Computed values

DFT (LDA) run on perovskite SrTiO₃ with 2 Ta substituting for Ti and 1 Sr vacancy per 8 formula units, stress-free P2 cell, most stable ordering found, pseudocubic frame with a ≤ b ≤ c (remark: the same calculation in r2SCAN+rVV10 missed its lab check; the cell is polar, so this may be a frozen ferroelectric's response; omits the quantum motion that keeps real SrTiO3 non-polar) finished: frequency of the a-polarised soft phonon = 86 1/cm, b-axis soft-mode frequency = 115 1/cm, frequency of the soft mode polarized along c = 156 1/cm, fractional soft-mode contribution to ε_ion along a = 0.28, soft-mode fraction of the ionic dielectric constant along b = 0.16, ratio of the soft-mode dielectric strength to the ionic permittivity along c = 0.12
PBE0-D3(BJ) run on gas-phase reaction YCp2(SiH3) → YCp2 + SiH3 (remark: not checked against measurements) finished: bond strength as the dissociation enthalpy at T = 298 K = 269.4 kJ/mol, ΔS(298 K, 1 bar) for the reaction = 139 J/(mol K)
optB88-vdW//r2SCAN+rVV10 run on bare Mo(110) surface, Si(NCO)4 adsorbed, 1.12 nm² surface unit cell (remark: not checked against measurements) finished: molecular adsorption energy (negative if bound) = -4.41 eV
DFT-r2SCAN run on PdLi₂Sb [F4̄3m], r²SCAN geometry finished: ballistic-limit conductance per cross-sectional area, current crossing the (001) plane = 0.624 ×10¹⁵ S/m², ballistic-limit conductance per cross-sectional area, current crossing the (110) plane = 0.632 ×10¹⁵ S/m², ballistic-limit conductance per cross-sectional area, current crossing the (111) plane = 0.659 ×10¹⁵ S/m²